DFT results

Calculations on willemite (zinc orthosilicate) (calculated at 600 K) with r2SCAN meta-GGA yield a lattice contribution to the thermal conductivity parallel to a of 2.4 W/mK, a κ_lat (b axis) of 2.4 W/mK and a c-axis phonon thermal conductivity kph of 4.0 W/mK.
With r2SCAN meta-GGA, we obtain for Ba2NbN3 (space group C2/c) (at 600 K) a κL of 1.2 W/mK, a lattice thermal conductivity κ_pure of isotopically pure material of 1.2 W/mK, a phonon thermal conductivity κph in grains of size 100 nm of 1.0 W/mK, a phonon thermal diffusivity of 0.60 mm²/s, an isochoric volumetric heat capacity of 1.94 MJ/(m³ K) and a heat-capacity-weighted anharmonic linewidth-to-frequency ratio in percent of 6.2.
With r2SCAN meta-GGA, we obtain for chalcopyrite BeSiAs2 (calculated at 300 K) a κL of 120 W/mK, a lattice thermal conductivity κ_pure of isotopically pure material of 120 W/mK, a phonon thermal conductivity κph in grains of size 100 nm of 29 W/mK, a phonon thermal diffusivity of 69 mm²/s, an isochoric volumetric heat capacity of 1.79 MJ/(m³ K) and a heat-capacity-weighted anharmonic linewidth-to-frequency ratio in percent of 0.21.
With r2SCAN meta-GGA, we obtain for Ti2Pt2GaSb (space group I-42d, tetragonal) (calculated at 300 K) a lattice contribution to the thermal conductivity parallel to a of 16 W/mK, a κ_lat (b axis) of 16 W/mK and a c-axis phonon thermal conductivity kph of 15 W/mK.
Calculations on VAs2O7 (space group P21, monoclinic) (calculated at 600 K) with r2SCAN+U yield a κL of 1.7 W/mK, a lattice thermal conductivity κ_pure of isotopically pure material of 1.7 W/mK, a phonon thermal conductivity κph in grains of size 100 nm of 1.5 W/mK, a phonon thermal diffusivity of 0.61 mm²/s, an isochoric volumetric heat capacity of 2.70 MJ/(m³ K) and a heat-capacity-weighted anharmonic linewidth-to-frequency ratio in percent of 5.2.
With r2SCAN+rVV10, we obtain for BaSrMgSe3 (space group Pnma, orthorhombic) (calculated at 600 K) a κL of 0.91 W/mK, a lattice thermal conductivity κ_pure of isotopically pure material of 0.92 W/mK, a phonon thermal conductivity κph in grains of size 100 nm of 0.81 W/mK, a phonon thermal diffusivity of 0.64 mm²/s, an isochoric volumetric heat capacity of 1.41 MJ/(m³ K) and a heat-capacity-weighted anharmonic linewidth-to-frequency ratio in percent of 3.4.
With r2SCAN+rVV10, we obtain for MgSnAsP (space group I212121, orthorhombic) (calculated at 300 K) a κL of 13 W/mK, a lattice thermal conductivity κ_pure of isotopically pure material of 13 W/mK, a phonon thermal conductivity κph in grains of size 100 nm of 5.0 W/mK, a phonon thermal diffusivity of 8.8 mm²/s, an isochoric volumetric heat capacity of 1.45 MJ/(m³ K) and a heat-capacity-weighted anharmonic linewidth-to-frequency ratio in percent of 0.84.
With r2SCAN meta-GGA, we obtain for Nb5Ge3 (space group I4/mcm, tetragonal) (calculated at 600 K) (remark: metallic, and in good metals electrons carry most of the heat; by r2SCAN, their part is 21 W/(m K) at 300 K; the lattice part leaves out scattering by electrons, so may be too high) a lattice contribution to the thermal conductivity parallel to a of 6.6 W/mK, a κ_lat (b axis) of 6.6 W/mK and a c-axis phonon thermal conductivity kph of 5.0 W/mK.